compound, space group, method, theoretical bandgap energy [eV]
CaAl₂Sb₂O₇, R32, HSE06, 4.3